{"compound": "KRbPdH2", "space_group": "Cmcm", "method": "r2SCAN+D3(BJ)", "enthalpy of formation [eV/atom]": -0.30}
{"compound": "Rh2Sn3Pb", "space_group": "Fmm2", "method": "r2SCAN meta-GGA", "atomic volume [A^3/atom]": 20.3}
{"compound": "Rb2CdF2Br2", "space_group": "I4/mmm", "system": "cell parameters taken from Rb2CdF2Cl2", "method": "WC", "remark": "without LO-TO splitting", "highest-frequency Γ mode without LO–TO splitting [cm^-1]": 329}
{"compound": "Ti3InN", "space_group": "Pm-3m", "system": "+4.5% uniaxial deformation along [001], cell otherwise fixed", "method": "DFT (PBEsol)", "remark": "without LO-TO splitting", "highest-frequency Γ mode without LO–TO splitting [cm^-1]": 580}
{"compound": "NaAgC2", "space_group": "P4/mmm", "method": "optB86b-vdW", "bulk modulus [GPa]": 42}
{"compound": "HfTaNi4Si4", "space_group": "Cmmm", "method": "DFT (PBEsol)", "bulk modulus [GPa]": 203}
{"compound": "WMo7", "space_group": "I4/mmm", "method": "DFT (PBEsol)", "lowest Γ-point phonon frequency excluding acoustic modes (imaginary reported as negative) [cm^-1]": 136.7, "basal-plane ρe-ph at 300 K [μΩ cm]": 5.926, "phonon-limited electrical resistivity ρc at 300 K [μΩ cm]": 6.371, "electron-phonon mass enhancement parameter λ": 0.405, "electron mean free path at 300 K [nm]": 12.07}
{"compound": "CsZnI3", "space_group": "Cmc21", "system": "under an applied pressure of 3 GPa", "method": "DFT-LDA", "atomic volume [A^3/atom]": 34.3}
{"compound": "Al3ZnP2", "space_group": "C2/m", "method": "DFT (PBEsol)", "bulk modulus [GPa]": 80}
{"compound": "Ta2Mo3", "space_group": "I4/mmm", "method": "N12", "atomic volume [A^3/atom]": 16.2}
{"compound": "SrSb", "space_group": "P63/mmc", "method": "PET-MAD-S 1.6 (machine-learned potential)", "atomic volume [A^3/atom]": 37.0}
{"compound": "Ga3InAs2Sb2", "space_group": "Pmm2", "method": "DFT (PBEsol)", "remark": "without LO-TO splitting", "highest-frequency Γ mode without LO–TO splitting [cm^-1]": 240}